trigonal InGa$_{2}$TeSe$_{2}$ (space group P3m1), (0001) plane strained biaxially by +2.4% by HSE06+D3(BJ) => calculated lowest direct bandgap 0.459 eV, strain energy E$_{s}$ 9.371 meV/atom, half-trace of the in-plane stress tensor (compression negative) 2.244 GPa
monoclinic OsRuP$_{4}$ (space group P2/m), in the OsRuAs$_{4}$ lattice by DFT-PBEsol => lowest ω$_{opt}$(Γ) (< 0 if imaginary) 134.6 cm-1
tetragonal ordered Sc$_{4}$ZrZn$_{0.5}$Hg$_{0.5}$ (space group I4/mmm), under uniaxial strain of -2% in the [110] direction by DFT (r2SCAN) => lowest ω$_{opt}$(Γ) (< 0 if imaginary) 60.85 cm-1
orthorhombic Ru$_{2}$PtNi (space group Cmmm) by hybrid DFT (HSE06) => lowest ω$_{opt}$(Γ) (< 0 if imaginary) 30.21 cm-1
tetragonal MgInAlS$_{4}$ (space group I$\bar{4}$) by DFT (r2SCAN) => total (electronic + ionic) dielectric constant 7.4
rhombohedral YAuSe$_{2}$ (space group R$\bar{3}$m) by DD-r²SCANH => calculated bandgap 2.68 eV
tetragonal BaAl$_{2}$S$_{4}$ (space group I422) by DFT (r2SCAN) => density 2.952 g/cm^3, avg. NN distance r$_{NN}$ 2.407 Å, cell length a 7.812 Å, c 5.890 Å, mean bond length between the Ba site and its 8 nearest neighbours 3.301 Å
orthorhombic ordered MgCl$_{1.5}$Br$_{0.5}$ (space group Pmm2) by TPSSh => calculated lowest direct bandgap 5.360 eV